Task: estimate the LDA (VWN) result for BSb (boron antimonide) (space group F-43m, No. 216).
Answer: hole conductivity effective mass (directional harmonic mean) 0.206 mₑ

Q: What does PBEsol give for ZrO$_2$ (zirconium oxide) (space group P4$_2$/nmc, No. 137) (+1.12% [110]/[001] shear strain) (remark: doubtful)?
A: The hole conductivity effective mass (directional harmonic mean) is 1.545 mₑ.

Q: What does revPBE give for InAlGaB$_5$N$_8$ (space group Pm, No. 6) (-2.25% (001) biaxial strain, out-of-plane dimension fixed)?
A: The hole conductivity effective mass (directional harmonic mean) is 1.013 mₑ.

Q: What does LDA give for Li5GaN2Te (space group P4/mmm)?
A: The hole conductivity effective mass (directional harmonic mean) is 0.538 mₑ, the Voigt–Reuss–Hill shear modulus is 25.58 GPa, the E$_{Hill}$ is 64.45 GPa, the c$_{11}$ is 70.03 GPa and the c$_{12}$ is 17.19 GPa.

Q: What does PBEsol give for Sn$_2$LaKO$_6$ (space group I-42m, No. 121) (biaxial ε$_∥$ = -0.75%, (001) plane) (remark: doubtful)?
A: The hole conductivity effective mass (directional harmonic mean) is 1.388 mₑ.

Q: What does PBEsol give for Al$_2$GaInO$_6$ (space group Cm, No. 8) (+1.5% (010) biaxial strain, out-of-plane dimension fixed)?
A: The hole conductivity effective mass (directional harmonic mean) is 3.617 mₑ, the total energy per atom referenced to zero strain is 5.419 meV per atom and the direction-averaged in-plane stress σ$_{ip}$ (positive for tension) is 5.605 GPa.

Q: What does PBE+D3(BJ) give for TaInCl$_8$ (space group P2, No. 3) (remark: doubtful)?
A: The hole conductivity effective mass (directional harmonic mean) is 3.604 mₑ.

Q: What does MS2 give for SnO$_2$ (stannic oxide) (space group C222$_1$, No. 20) (remark: doubtful)?
A: The hole conductivity effective mass (directional harmonic mean) is 6.665 mₑ.

Task: estimate the PBE result for YScInN3 (space group P-3m1) (P-3m1 order with 33% unlike pairs).
Answer: hole conductivity effective mass (directional harmonic mean) 0.429 mₑ and energy per atom referenced to the P3m1 atomic arrangement 0.373 meV per atom

Task: estimate the PBEsol result for AlGa$_3$N$_4$ (space group P3m1, No. 156).
Answer: hole conductivity effective mass (directional harmonic mean) 0.551 mₑ

Q: What does PBEsol give for a 2D form of InTe (indium monotelluride)?
A: The hole conductivity effective mass (directional harmonic mean) is 0.819 mₑ.

Q: What does LDA give for Ca$_3$SO$_6$ (space group P2$_1$/m, No. 11)?
A: The hole conductivity effective mass (directional harmonic mean) is 1.144 mₑ.

Task: estimate the PBEsol result for InAlO3 (space group R3c) (+2% biaxial strain in the (0001) plane, other dimensions held) (remark: doubtful).
Answer: hole conductivity effective mass (directional harmonic mean) 3.685 mₑ

Q: What does vdW-DF-C09 give for Cd$_3$SSe$_2$ (space group Cm, No. 8) ([001] axis strained by -1.5%, remaining dimensions unchanged)?
A: The hole conductivity effective mass (directional harmonic mean) is 0.266 mₑ.

Task: estimate the r2SCAN result for CaSO4 (space group F-43m) (-2% uniaxial strain along [111]) (remark: doubtful).
Answer: hole conductivity effective mass (directional harmonic mean) 3.966 mₑ

Q: What does PBE+U give for MgTiO$_3$ (magnesium metatitanate) (space group P4mm, No. 99) (remark: doubtful)?
A: The hole conductivity effective mass (directional harmonic mean) is 1.401 mₑ.